Calculated properties

- amorphous gallium-zinc oxide (1:5 Ga:Zn), Zn atom (bonded to 4 O at 1.89 to 2.20 Å), defect-free, melt-quenched sample 3: r2SCAN with semicore states (remark: such values missed their lab check; a learned potential made the glass; the sign means little, as η is near 1) C_Q(⁶⁷Zn) 28.4 MHz
- amorphous In-Zn oxide (In:Zn = 1:3), Zn atom (bonded to 4 O; 2.85 Å from the defect) at an O vacancy with one H 2.2 Å away (charge -1; as H on metal; the missing O was bonded to 1 In and 3 Zn; the metals nearest to the vacant site are Zn at 1.6 Å, In at 1.9 Å, Zn at 2.1 Å, Zn at 2.2 Å and Zn at 3.2 Å): LAK on r2SCAN geometries (remark: such values missed their lab check; a learned potential made the glass; the structure isn't a minimum in HSE06; it may ionize in a larger cell; metals trap two of the electrons, and in HSE06 such forms are almost never as stable as charge +1) C_Q(⁶⁷Zn) 29.4 MHz
- amorphous gallium-zinc oxide (1:2 Ga:Zn), Zn atom (bonded to 4 O; 2.54 Å from the defect) at interstitial H (charge -1; as a hydroxyl; nearest metals Zn at 2.2 Å, Zn at 2.4 Å, Zn at 2.4 Å, Zn at 2.5 Å and Zn at 2.6 Å): DFT (r2SCAN) (remark: such values missed their lab check; a learned potential made the glass; metals trap two of the electrons, and in HSE06 such forms are almost never as stable as charge +1; includes a lasting rearrangement of the glass) C_Q(⁶⁷Zn) 36.1 MHz, electric-field-gradient (EFG) asymmetry η 0.24
- InGaZnO$_4$ (amorphous), Zn atom (bonded to 4 O; 2.55 Å from the defect) at an O vacancy with one H 2.2 Å away (charge -1; as H on metal; the missing O was bonded to 1 In, 1 Ga and 1 Zn; the metals nearest to the vacant site are In at 1.6 Å, Ga at 1.7 Å, Zn at 2.5 Å, Zn at 2.7 Å and Ga at 3.7 Å): HSE06 on r2SCAN geometries (remark: such values missed their lab check; a learned potential made the glass; metals trap two of the electrons, and in HSE06 such forms are almost never as stable as charge +1) C_Q(⁶⁷Zn) 35.2 MHz
- a-In–Ga–Zn–O with cation ratio In:Ga:Zn = 2:1:3, Zn atom (bonded to 4 O; 3.60 Å from the defect) at an O vacancy (charge +2; the missing O was bonded to 3 In and 1 Zn; nearest metals In at 2.2 Å, Zn at 2.4 Å, In at 2.4 Å, In at 2.5 Å and Zn at 2.8 Å): DFT (r2SCAN) (remark: such values missed their lab check; a learned potential made the glass) C_Q(⁶⁷Zn) -15.9 MHz, electric-field-gradient (EFG) asymmetry η 0.60
- amorphous indium-zinc oxide (1:5 In:Zn), Zn atom (bonded to 4 O at 1.92 to 1.98 Å) (the lower in coupling of 2 such), defect-free, melt-quenched sample 3: r2SCAN with semicore states (remark: such values missed their lab check; a learned potential made the glass) C_Q(⁶⁷Zn) 12.1 MHz
- amorphous Ga-Zn oxide (Ga:Zn = 1:1), Zn atom (bonded to 4 O at 1.91 to 2.13 Å), defect-free, quenched sample 6: r2SCAN with semicore states (remark: such values missed their lab check; a learned potential made the glass; the sign means little, as η is near 1) C_Q(⁶⁷Zn) 28.0 MHz
- amorphous gallium-zinc oxide (2:1 Ga:Zn), Zn atom (bonded to 3 O; to 4 O without the defect; 1.66 Å from the defect) at an O vacancy (charge 0; the missing O was bonded to 2 Ga and 1 Zn; nearest metals Ga at 1.4 Å, Zn at 1.7 Å, Ga at 1.8 Å, Zn at 3.3 Å and Ga at 3.5 Å): DFT (r2SCAN) (remark: such values missed their lab check; a learned potential made the glass) C_Q(⁶⁷Zn) 14.2 MHz, electric-field-gradient (EFG) asymmetry η 0.87
- amorphous indium-zinc oxide (1:2 In:Zn), Zn atom (bonded to 5 O; to 4 O without the defect; 3.60 Å from the defect) at an O vacancy holding one H (charge +1; as H on metal; the missing O was bonded to 1 In and 3 Zn; nearest metals Zn at 1.9 Å, Zn at 1.9 Å, In at 2.4 Å, Zn at 2.8 Å and In at 3.0 Å): DFT (r2SCAN) (remark: such values missed their lab check; a learned potential made the glass; includes a lasting rearrangement of the glass) C_Q(⁶⁷Zn) 17.3 MHz, electric-field-gradient (EFG) asymmetry η 0.32